DFT results

trigonal ordered InAs$_{0.5}$Sb$_{0.5}$ in P3m1, No. 156, +3% equibiaxial strain in (0001), other strain components zero by PBE → energy relative to the unstrained structure 17.18 meV atom⁻¹, half-trace of the in-plane stress tensor (compression negative) 2.590 GPa
tetragonal BaPbSn$_{2}$O$_{6}$ in P4/mmm, No. 123, [001] axis strained uniaxially by +0.5% by SevenNet-0 (machine-learned potential) → energy relative to the unstrained structure 0.240 meV atom⁻¹, uniaxial tensile stress (negative in compression) 1.066 GPa
tetragonal LaOCl in P4/nmm, +3% biaxial strain in the (001) plane, other dimensions held by AM05 → energy relative to the unstrained structure 19.19 meV atom⁻¹, half-trace of the in-plane stress tensor (compression negative) 4.979 GPa
wurtzite ZnSe in P6$_{3}$mc, No. 186, -3% (0001) biaxial strain by PET-MAD-S 1.6 (machine-learned potential) → energy relative to the unstrained structure 16.90 meV atom⁻¹, half-trace of the in-plane stress tensor (compression negative) -4.155 GPa
2H-GaAs, +2% (10$\bar{1}$0) biaxial strain by Tersoff (force field) → energy relative to the unstrained structure 7.629 meV atom⁻¹, half-trace of the in-plane stress tensor (compression negative) 2.652 GPa
rhombohedral HfSiO$_{4}$ in R$\bar{3}$m, No. 166, +1.5% (0001) biaxial strain by LDA → energy relative to the unstrained structure 4.555 meV atom⁻¹, half-trace of the in-plane stress tensor (compression negative) 2.192 GPa
orthorhombic In$_{2}$Ga$_{2}$SeTe$_{3}$ in Fmm2, No. 42, +3% (100) biaxial strain by MACE-MPA-0 (machine-learned potential) → energy relative to the unstrained structure 4.796 meV atom⁻¹, half-trace of the in-plane stress tensor (compression negative) 0.754 GPa
trigonal GeSi$_{2}$ in P3m1, No. 156, [0001] axis strained uniaxially by +1% by Tersoff (force field) → energy relative to the unstrained structure 1.065 meV atom⁻¹, uniaxial tensile stress (negative in compression) 1.635 GPa
trigonal ScCu$_{2}$InO$_{4}$ in P$\bar{3}$m1, No. 164, +1% (0001) biaxial strain by r²SCAN → energy relative to the unstrained structure 1.778 meV atom⁻¹, half-trace of the in-plane stress tensor (compression negative) 2.132 GPa
trigonal CdHgZnS$_{3}$ in P3m1, No. 156, +4.5% [1$\bar{1}$00]/[11$\bar{2}$0] shear strain by CHGNet 0.3.0 (machine-learned potential) → energy relative to the unstrained structure 1.270 meV atom⁻¹, shearing stress 0.409 GPa
BeGeP2 in I-42d, -1.5% uniaxial strain along [001] by SCAN → energy relative to the unstrained structure 1.818 meV atom⁻¹, uniaxial tensile stress (negative in compression) -2.046 GPa
orthorhombic InGaPSb in Pmm2, No. 25, +1.2% (100) biaxial strain by SevenNet-0 (machine-learned potential) → energy relative to the unstrained structure 1.835 meV atom⁻¹, half-trace of the in-plane stress tensor (compression negative) 0.855 GPa